DFT results

HSE06 hybrid DFT gives monoclinic LaPO4 (010) (top layer O, then O and LaPO, from the bulk band edges) an ionization potential of 8.14 eV. r2SCAN meta-GGA predicts that Ba2YAg5S6 (10-1) in C2/m (top layer Ag, then Ag, from the bulk band edges) has an ionization potential of 4.60 eV. r2SCAN meta-GGA gives orthorhombic Cu2ZnSiS4 (110) (top layer ZnS, then CuS, from the bulk band edges) an ionization potential of 4.99 eV. r2SCAN+rVV10 predicts that the (110) surface of SnSiS3 in P21/c (ending in Sn over 3 S, from the bulk band edges) has an ionization potential of 5.81 eV. r2SCAN meta-GGA predicts that the (010) surface of BaTiO3 in Amm2 (ending in half a plane of O over BaTiO, from the bulk band edges) has an ionization potential of 6.20 eV. HSE06 hybrid DFT predicts that HfS3 (130) in Cmcm (top layer S, then S and HfS, from the bulk band edges) has an ionization potential of 6.23 eV. r2SCAN+U predicts that Fe(TeO3)F (001) in P2_1/c (top layer F, then FeO, from the bulk band edges) has an ionization potential of 8.51 eV. r2SCAN+U gives the (001) surface of NaDyNiWO6 in P21 (ending in half a plane of Na2O2 over 2 O, from the bulk band edges) (remark: 4f levels left out) an ionization potential of 5.22 eV. r2SCAN+rVV10 predicts that AuSbTe (110) in C2/c (top layer AuTe, then Sb, from the bulk band edges) has an ionization potential of 4.83 eV. r2SCAN meta-GGA gives Ba2CaUO6 (001) in P2_1/c (top layer 2 O, then CaU, from the bulk band edges) an ionization potential of 4.39 eV. r2SCAN+rVV10 gives the (110) surface of Dy2CdS4 in Fd-3m (ending in half a plane of Dy over S, from the bulk band edges) (remark: 4f levels left out) an ionization potential of 5.58 eV. r2SCAN meta-GGA predicts that Sr2Ga2S5 (100) in Pbca (top layer a half-occupied layer of Sr2S2, then Ga, S, S, Ga, S, Sr2S2, S, Ga, S, S, Ga, Sr2S2 and Ga, from the bulk band edges) has an ionization potential of 4.88 eV. r2SCAN meta-GGA gives Sr3B2S6 (10-1) in C2/c (top layer S, then Sr, from the bulk band edges) an ionization potential of 4.90 eV. r2SCAN meta-GGA predicts that BaZn3(BO3)2F2 (0001) in P-3 (top layer Zn, then BO3, from the bulk band edges) has an ionization potential of 6.19 eV. HSE06 hybrid DFT gives ZrP2Se6 (0001) in R3 (top layer 3 Se, then P, from the bulk band edges) an ionization potential of 6.58 eV. r2SCAN+rVV10 predicts that the (01-1) surface of Rb4Fe2S5 in P-1 (ending in Rb over 2 Rb, from the bulk band edges) has an ionization potential of 3.63 eV.